First-principles data

When Hg$_3$Zn$_3$SSe$_5$ (space group P3m1, #156) is calculated with Stillinger-Weber (force field), the cell volume per atom is 25 Å³ per atom.

When TiRuAl$_2$ (space group F$\bar{4}$3m, #216) ((111) in-plane biaxial strain of +2.25%, no out-of-plane cell relaxation) is calculated with vdW-DF-C09, the CBM effective mass is 0.39 mₑ.

We ran MS-B86bl on Au$_5$In$_2$Sb$_2$ (space group P$\bar{3}$m1, #164) (remark: doubtful) and found that its DOS near E$_F$ (about ±0.2 eV) is 0.383 states/eV per atom.

When LaSnO2Br (space group Fmm2) is calculated with MACE-MPA-0 (machine-learned potential), the cell volume per atom is 20 Å³ per atom.

We ran r2SCAN on RbAlPH (space group P63mc) and found that its CBM effective mass is 0.43 mₑ.

When SrCu$_2$O$_3$ (space group Pmmn, #59) (under 20 GPa) is calculated with PET-MAD-S 1.6 (machine-learned potential), the cell volume per atom is 11 Å³ per atom.

When PtPd$_2$Au (space group P4/mmm, #123) (biaxially strained by +2% in the (001) plane) is calculated with r2SCAN, the unit-cell edge length a is 2.866 Å, the c lattice constant is 7.658 Å, the mass per unit volume is 15.96 g/cm3, the average distance from each atom to its closest neighbor is 2.770 Å, the distance from palladium to the closest atom in its first coordination shell is 2.752 Å and the longest Pd–neighbour distance in the first coordination sphere is 2.866 Å.

When Cs$_2$TlBr$_3$ (space group Immm, #71) is calculated with r2SCAN, the Voigt–Reuss–Hill shear modulus is 5.70 GPa, the E$_{Hill}$ is 15.08 GPa, the Poisson's ratio (Voigt–Reuss–Hill average) is 0.322, the longitudinal sound velocity v$_l$ (polycrystalline) is 2.224 km s⁻¹ and the polycrystalline shear wave velocity is 1.139 km s⁻¹.